According to HSE06-D3(BJ)//r2SCAN+rVV10, the etch step (*N)2(*NH)SiF + HF(g) + H2O(g) → (*N)2SiF2···*NH2 + H2O(g) (HF adding across the Si-N back bond (to *NH), with H2O as the proton's relay; biaxially strained by +4%) on β-Si₃N₄(0001) with NH₂ and NH coverages of 6.0 and 6.0 nm⁻² (1.62 nm² supercell) has a computed gap of the thin slab with its surface states (before the step) of 4.41 eV, a highest occupied level of the slab (before the step, relative to vacuum) of -5.15 eV, a lowest unoccupied level of the slab (before the step, relative to vacuum) of -0.74 eV, a computed gap of the thin slab with its surface states (after the step, with any gaseous product gone) of 4.38 eV, a highest occupied level of the slab (after the step, with any gaseous product gone, relative to vacuum) of -5.18 eV and a lowest unoccupied level of the slab (after the step, with any gaseous product gone, relative to vacuum) of -0.80 eV.
According to PBE0-D3(BJ) on r2SCAN+rVV10 geometries, the reaction Si-O + HBr → Si-Br + H-O of one molecule with one Si-O bond in amorphous SiO2 (at one 1.62 Å bond picked for a low product, with the attacked Si bonded to 4 O, and the leaving O to 2 Si at an angle of 143° to the bond) (remark: barely checked against measurements; a learned potential made the glass; probably about 0.2 eV too low, to judge by coupled cluster on molecules) has a transition-state energy (relative to the free gas and the empty glass) of 1.08 eV and an activation barrier (from the molecule's lowest state beside the bond) of 1.41 eV.
At the r2SCAN-D4//ωB97X-D3(BJ) level, gaseous TaOI (name: iodooxotantalum) (remark: not checked against measurements; probably a little low, as the bonds to iodine come out too short) shows an anion vertical detachment energy of 1.88 eV.
According to r2SCAN+rVV10, an isolated W adatom on Ru(0001) with 25% Ta in the top layer (remark: not checked against measurements; the added element's arrangement is assumed) has a hopping diffusion barrier in the easiest direction of 1.722 eV.
At the rev-vdW-DF2 level, the reaction CH2N* → HCN* + H* on Mo/Si-terminated tetragonal MoSi2(110) (remark: this method missed its lab check) shows an activation barrier from the adsorbed reactant of 1.03 eV.
At the DFT-HSE06 level, an interstitial N2 molecule in amorphous In-Ga-Zn oxide (In:Ga:Zn = 5:1:3) (at a site beside a void where it rests at charge 0 as an N2 molecule, with N bonded to no metal, and N bonded to Zn at 2.48 Å, Fermi level at the conduction band minimum, against N2 gas) (remark: a learned potential made the glass; not checked against measurements; without dispersion; one site in one model) shows a formation energy (charge 0) of 1.05 eV.
At the optB86b-vdW level, bilayer HfS₂ (antiparallel, AbC AcB stacking) (site order: bottom to top, uppercase = anion) (remark: not checked against measurements; sensitive to the choice of valence shells) shows an interlayer spacing between the facing atomic planes of 3.027 Å.
According to DFT-r2SCAN, an O atom (bonded to 1 In, 1 Ga and 2 Zn; 3.11 Å from the defect) at interstitial H (charge -1; as a hydroxyl; nearest metals Ga at 2.4 Å, In at 2.6 Å, Ga at 2.7 Å, Ga at 2.9 Å and Zn at 3.1 Å) in a-InGaZnO₄ (cooling rate 3 K/ps) (remark: such values missed their lab check; a learned potential made the glass; metals trap two of the electrons, and in HSE06 such forms are almost never as stable as charge +1; the sign means little, as η is near 1) has a quadrupole coupling C_Q of ¹⁷O of -2.10 MHz and a field-gradient asymmetry η of 0.93.
According to DFT-HSE06, interstitial H in ZrSiO4 (I41/amd) (in its lowest form at each charge) (remark: not checked against measurements) has a change in formation energy at a hydrostatic volume change of -1.5% (charge +1, Fermi level at the valence band top) of 39 meV, a change in formation energy at a hydrostatic volume change of +1.5% (charge +1, Fermi level at the valence band top) of -39 meV, a change in formation energy at -2% biaxial strain in the (001) plane (charge +1, Fermi level at the valence band top) of 75 meV, a change in formation energy at +2% biaxial strain in the (001) plane (charge +1, Fermi level at the valence band top) of -58 meV, a change in formation energy at -1% strain under uniaxial stress along [100] in the most favourable orientation (charge +1, Fermi level at the valence band top) of -15 meV and a change in formation energy at +1% strain under uniaxial stress along [100] in the most favourable orientation (charge +1, Fermi level at the valence band top) of -50 meV.
According to r2SCAN-D4//ωB97X-D3(BJ), gaseous OsO2Cl2 (name: dichlorodioxoosmium) (remark: not checked against measurements) has a vertical ionization energy of 9.59 eV, an adiabatic ionization energy of 9.31 eV, a vertical electron affinity of 2.18 eV, an adiabatic electron affinity of 2.71 eV and an anion vertical detachment energy of 2.90 eV.
At the DFT-r2SCAN level, polar orthorhombic (Pca21) Hf0.5Zr0.5O2 with Gd on 6.25% of the cation sites and compensating vacancies on 1.56% of the O sites ((001) film at -1% biaxial strain, one quasi-random Hf15Zr15Gd2O63 cell, uniform polarization reversal with the polar and spacer layers swapping roles) (remark: the same calculation in r2SCAN+rVV10 missed its lab check; real films switch at far lower fields) shows an intrinsic coercive field from the path's steepest slope (forward) of 10.9 MV/cm and an intrinsic coercive field from the path's steepest slope (backward) of 7.2 MV/cm.
At the transition-state theory on HSE06-D3(BJ)//r2SCAN+rVV10 level, the reaction N-AlMe(OiPr)* + NH3 → N-Al(NH2)(OiPr)* + CH4 (co-reactant's ligand exchange; following N-H* + AlMe2(OiPr) → N-AlMe(OiPr)* + CH4; the grafted Al is bonded to one N and one NH2 of the surface) on AlN(101̄0) with Al-NH₂ and N-H surface groups, one on each top Al and N atom (surface cell area 0.93 nm²) (remark: r2SCAN+rVV10 missed its lab check on barriers; a lower path may exist) shows a log10 of the rate of crossing the barrier in s⁻¹ (from the gas at 1 Torr, per free site, 100 °C) of -20.6, a log10 of the rate of crossing the barrier in s⁻¹ (from the gas at 1 Torr, per free site, 200 °C) of -15.5, a log10 of the rate of crossing the barrier in s⁻¹ (from the gas at 1 Torr, per free site, 300 °C) of -12.1, a log10 of the rate of crossing the barrier in s⁻¹ (from the gas at 1 Torr, per free site, 400 °C) of -9.8, a log10 of the rate constant of crossing the barrier in s⁻¹ (from the adsorbed state, 100 °C) of -15.5 and a log10 of the rate constant of crossing the barrier in s⁻¹ (from the adsorbed state, 200 °C) of -9.4.
According to r2SCAN+rVV10 + harmonic transition-state theory on rescaled r2SCAN geometries and vibrations, F interstitial migration in AlIr (Pm3̄m, #221) (remark: not checked against measurements; the real crystal is probably full of vacancies, unlike this ideal one; most of the impurity would be trapped at vacancies, so a measured diffusivity would be lower) has a log10 of the diffusivity in m²/s (100 °C) of -13.4, a log10 of the diffusivity in m²/s (400 °C) of -10.5, a log10 of the diffusivity in m²/s (800 °C) of -9.2, an activation energy of diffusion (Arrhenius slope at 400 °C) of 0.47 eV and a log10 of the diffusion prefactor D0 in m²/s (400 °C) of -7.0.
At the B2GP-PLYP-D3(BJ)//ωB97X-D3(BJ) level, the gas-phase dissociative electron attachment e⁻ + PCl2(OEt) → PCl(OEt) + Cl⁻ (remark: not checked against measurements) shows a thermochemical threshold energy at 0 K of -0.01 eV.
According to rev-vdW-DF2, tmm adsorbed on Ru/Si-terminated CsCl-type RuSi(110) (tmm: trimethylenemethane) (remark: this method missed its lab check) has a formation energy (against CH4(g) and H2(g)) of 3.47 eV.
According to DD-PBE0, one added water molecule (whole or as two hydroxyls) in amorphous In-Ga oxide (In:Ga = 1:2) (at a site beside a void where it rests at charge 0 as two hydroxyls, with O bonded to Ga at 1.85 Å, Ga at 2.02 Å, and O bonded to Ga at 1.84 Å, Ga at 1.87 Å) (remark: a learned potential made the glass; not checked against measurements, and a related check on crystals missed; one site in one model) has an energy as two hydroxyls less that as the whole molecule of -1.42 eV.
According to ωB97X-D3(BJ), gaseous Ga(C2H5)2Cl has a dipole moment of 2.89 D.
At the LAK on r2SCAN geometries level, an In atom (neighbours O at 2.05, 2.14, 2.14 and 2.29 Å; nearest metal Ga at 3.18 Å; 1.88 Å from the defect) with the most spin in its sphere at an O vacancy (charge +1; the missing O was bonded to 3 In; nearest metals In at 1.9 Å, In at 2.2 Å, In at 2.3 Å, Ga at 3.0 Å and Zn at 3.1 Å) in amorphous multicomponent oxide with In, Ga and Zn cations in a mole ratio of 4:2:3 (remark: a learned potential made the glass; it may ionize in a larger cell; this form is never the stable one in HSE06) shows a net s spin on the atom (in its PAW sphere) of 0.076 electrons, a net p spin on the atom (in its PAW sphere) of 0.069 electrons and a net d spin on the atom (in its PAW sphere) of 0.006 electrons.
At the ωB97X-D3(BJ) level, gaseous BCl2(OH) (name: dichloro(hydroxy)borane) shows a zero-point energy of 0.593 eV, a lowest harmonic wavenumber of 267 cm-1 and a highest harmonic wavenumber of 3875 cm-1.
According to r2SCAN+rVV10 with HSE06 band edges, a substitutional Na impurity at the Cd site in wurtzite CdS (using elemental reference phases for the atomic chemical potentials) (remark: not checked against measurements) has a formation energy with Fermi level in mid gap of 0.24 eV and a most stable charge with Fermi level in mid gap of -1 e.
At the r2SCAN ΔSCF level, a substitutional Cl impurity at the Se site paired with a substitutional Cl impurity at the Se site in 2H-WSe₂ (2H polytype, at the measured lattice, charge 0, atom: Se with 3 W at 2.52 to 2.55 Å and 1 Cl at 3.24 Å, 3.2 Å from the defect) (remark: such values missed their lab check, which had only other elements) shows a core-level Se 3d binding-energy shift (relative to the perfect crystal) of 0.04 eV, an initial-state part of the Se 3d shift (relative to the perfect crystal) of 0.08 eV and a final-state (screening) part of the Se 3d shift (relative to the perfect crystal) of -0.04 eV.
According to PBEsol (partly with r2SCAN force constants) + T-matrix and Boltzmann transport, a substitutional Zn impurity at the Al site in zinc-blende AlP (q = -1, defect density 1×10²⁰ cm⁻³, without phonon-carrier scattering) (remark: the same calculation in r2SCAN missed its lab check on dopants that give free carriers; the defect's scattering is probably a little low) has a lattice thermal conductivity at 200 K of 72.0 W/(m K), a lattice thermal conductivity at 400 K of 36.7 W/(m K) and a lattice thermal conductivity at 600 K of 24.9 W/(m K).
According to RPBE ΔSCF on r2SCAN+rVV10 geometries, a C atom (in C2H6ClSi; bonded to 3 H and Si; one of 2 alike) of reacted SiMe2Cl2 (split into C2H6ClSi (on Rh) and Cl (on Rh)) on Rh(111) (clean surface) (1.01 nm⁻² coverage) (remark: not checked against measurements; other products may be lower) has a core-level C 1s binding-energy shift (relative to C bonded to 3 H and Si in gaseous SiMe2Cl2, after adding the adsorbate-free surface's work function) of -1.91 eV.
According to r2SCAN+rVV10, a tetragonal BaTiO₃(001) thin film (space group P4mm) with rhodium (001) top and bottom electrodes shorted together (16 cation layers, TiO₂-terminated bottom and BaO-terminated top, fcc Rh strained to match the film, abrupt interfaces, single domain, polarization up after spontaneous reversal from down) (remark: the same calculation in HSE06 missed its lab check) has an electron barrier (interface that the polarization points away from) of 0.48 eV, an electron barrier (interface that the polarization points toward) of 0.80 eV, a hole barrier (interface that the polarization points away from) of 1.75 eV and a hole barrier (interface that the polarization points toward) of 1.43 eV.
According to r2SCAN ΔSCF on r2SCAN+rVV10 geometries, a Hf atom (in H2HfO2; bonded to 2 O, and to 2 O of the surface) of the adsorbed product of the step O-H* + O-Hf(OH)3* → (O)2Hf(OH)2* + H2O (earlier: HfCl4 binds at O-H and loses Cl as HCl, then H2O replaces the grafted group's Cl with OH, releasing HCl (three times)) on hydroxylated monoclinic HfO2(-111), with 2.3 terminal OH and 2.3 bridging OH per nm² (coverage 0.76 per nm²) (remark: its lab check passed, but had no case like this; its calibration, in a metal, may not carry over; the product may have lower forms; less sure for a transition metal in a compound) has a core-level Hf 4f7/2 binding energy (from the vacuum level of the adsorbate-free surface, calibrated to one measured line) of 21.62 eV.
At the DFT-PBEsol level, a single W atom adsorbed on Si(111) with a monolayer of Cl (one atop each top-layer Si atom) (remark: the same calculation in r2SCAN+rVV10 missed its lab check on barriers; a lower route may have been missed) shows a hopping diffusion barrier in the easiest direction of 1.963 eV.
According to vdW-DF2, NbCl₅ on clean RuAl(110) (molecularly adsorbed at 1.00 per nm²) (remark: at best metastable, as a reacted form is lower in r2SCAN+rVV10) has a shortest bond from adsorbate Nb to surface Al of 2.74 Å.
According to PBE0-D3(BJ), the gas-phase reaction SbH2(NH2) → SbH2 + NH2 has a Sb-N distance to the leaving ligand in the reactant of 2.038 Å, a total Wiberg-Mayer bond order to the leaving ligand of 0.91, a relaxed force constant of the bond that breaks of 242 N/m, a Bader charge on the leaving ligand in the reactant of -0.51 e and an electronic dissociation energy to unrelaxed fragments of 267 kJ/mol.
At the a collision-limit estimate on ωB97M-V//PBE0-D3(BJ) level, the gas-phase reaction Sc(NCO)3 → Sc(NCO)2 + NCO (remark: not checked against measurements) shows a log10 of an upper bound on the high-pressure rate constant in s⁻¹ (200 °C) of -36.4, a log10 of an upper bound on the high-pressure rate constant in s⁻¹ (300 °C) of -26.8 and a log10 of an upper bound on the high-pressure rate constant in s⁻¹ (400 °C) of -20.0.
At the ωB97M-V/SMD//B3LYP-D4 with 12 explicit outer waters level, the aqueous acid–base equilibrium [SeO₂(OH)₂] ⇌ H⁺ + [SeO₃(OH)]⁻ (remark: this method missed its lab check; the method's mean absolute error on like measurements is 1.6 log units; a structure keeps a stray imaginary mode; a species often fell apart among outer waters) shows a pKa at 25 °C of -3.1 and a standard Gibbs energy of reaction at 25 °C of -17.5 kJ/mol.
According to LAK on r2SCAN geometries, an O atom (bonded to 1 Ga and 3 Zn; 3.01 Å from the defect) at an O vacancy holding one H (charge +1; as H on metal; the missing O was bonded to 1 In, 1 Ga and 1 Zn; nearest metals Ga at 2.0 Å, Zn at 2.3 Å, In at 2.7 Å, Zn at 3.3 Å and Zn at 3.5 Å) in amorphous multicomponent oxide with In, Ga and Zn cations in a mole ratio of 1:3:6 (remark: such values missed their lab check; a learned potential made the glass; includes a lasting rearrangement of the glass) has a quadrupole coupling C_Q of ¹⁷O of -1.56 MHz.
At the ωB97X-D3(BJ) level, the bimolecular gas-phase exchange ZrF₄ + Al(CH₃)₂Cl → ZrClF₃ + Al(CH₃)₂F shows a Zr-Cl distance (new bond in the first product) of 2.34 Å, a Zr-Cl Mayer bond order (new bond in the first product) of 1.04, a Hirshfeld charge on the Zr in the first product of 0.96 e, a Al-F distance (new bond in the second product) of 1.67 Å, a Al-F Mayer bond order (new bond in the second product) of 1.06 and a Hirshfeld charge on the Al in the second product of 0.65 e.